First-principles data

According to r2SCAN+rVV10, C₅H₇Br₂ClN₂O in P2₁/c, monoclinic has a heat of formation of -0.30 eV atom⁻¹.
At the r2SCAN+U level, FeV(PO₄)₂ in P2₁/m, monoclinic shows a C11 of 137 GPa, a C12 of 8.7 GPa, a C13 of 61.0 GPa, a C22 of 135 GPa, a C23 of 3.5 GPa and a C33 of 174 GPa.
According to r2SCAN, LaMoO₄F in C2/m, monoclinic has a zz component of the La electric-field-gradient tensor in its principal axis system of -8.84 ×10²¹ V/m², an EFG asymmetry parameter η at the La site of 0.03, an abs(CQ) for La of 44.0 MHz, a highest ν_NQR(La) of 9.43 MHz, a zz component of the Mo electric-field-gradient tensor in its principal axis system of 6.91 ×10²¹ V/m² and an EFG asymmetry parameter η at the Mo site of 0.41.
At the r2SCAN level, Fe₃Ir in P4/mmm, tetragonal shows an absorptive part of the interband relative permittivity at 0.5 eV of 56, an absorptive part of the interband relative permittivity at 0.75 eV of 46, an absorptive part of the interband relative permittivity at 1 eV of 30, an absorptive part of the interband relative permittivity at 1.25 eV of 29, an absorptive part of the interband relative permittivity at 1.5 eV of 23 and an absorptive part of the interband relative permittivity at 2 eV of 21.
At the r2SCAN level, YZn₃P₃ in P6₃/mmc, hexagonal shows an electron DOS effective mass of 1.7 m₀, an effective density of states at the conduction band edge at 300 K of 5.5e+19 per cm³, a gap to the next-higher conduction band of 0.00 eV, an effective mass of holes of 0.44 m₀, a valence-band density-of-states effective mass of 0.73 m₀ and an effective density of states for holes at T = 300 K of 1.6e+19 per cm³.
At the r2SCAN level, L12 TaCo₃ in Pm3̄m, cubic shows a bulk modulus B of 251 GPa.
At the HSE06 level, NaMn₂Cl₆ in C2/m, monoclinic shows a magnitude of the largest Mn magnetic moment within atomic spheres of 4.17 μB.
According to HSE06, Ca₂CuAuP₂ in P6̄m2, hexagonal has a calculated VBM–CBM gap of 0.06 eV.
According to r2SCAN, Sr₃Cu₂RhO₉ in P3̄m1, trigonal has a maximum local spin magnetic moment μ_spin within a sphere of 1.25 μB.
According to r2SCAN+U+rVV10, KSrCrCl6 in P-31c has a calculated VBM–CBM gap of 3.06 eV.
According to r2SCAN+rVV10, YPS₄ in P2₁/c, monoclinic has a C44 of 15.3 GPa, a C55 of 18.6 GPa, a C66 of 8.9 GPa, a C15 of -7.2 GPa, a C25 of -5.3 GPa and a C35 of -14.8 GPa.
According to r2SCAN, Co₅NiAl₆ in Cmmm, orthorhombic (remark: metallic, and in good metals electrons carry most of the heat) has a bulk/shear modulus ratio of 1.47, a vl of 7.39 km s⁻¹, a transverse acoustic velocity of 4.42 km s⁻¹, an average sound speed v_avg of 4.89 km s⁻¹, a ΘD of 645 K and a minimum phonon thermal conductivity of 1.8 W/(m·K).
According to r2SCAN, Y₂BiWO₈ in Cmmm, orthorhombic has a visible light transmittance of a 10 nm film of 78 %, a hyperbolic spectral bandwidth Δ(ħω) of 0.99 eV and an average imaginary part of the interband relative permittivity (800–2500 nm) of 0.09.
According to r2SCAN, Zr₅Fe₄Ag in P4/mmm, tetragonal has a magnetization M of 0.00 μB/atom.
At the r2SCAN level, CaRhSb2 in P4/nmm shows an average volume of calcium atoms by Bader partitioning of 14.2 Å^3, an average volume of rhodium atoms by Bader partitioning of 20.6 Å^3 and an average volume of antimony atoms by Bader partitioning of 31.0 Å^3.
According to r2SCAN+rVV10, Li₃Y₃NpTe₈ in R3̄m, rhombohedral has an electron DOS effective mass of 5.8 m₀, an effective density of states at the conduction band edge at 300 K of 3.5e+20 per cm³, a CB1–CB2 separation within the CBM spin channel of 0.00 eV, an effective mass of holes of 0.91 m₀, a valence-band density-of-states effective mass of 2.1 m₀ and an effective density of states for holes at T = 300 K of 7.8e+19 per cm³.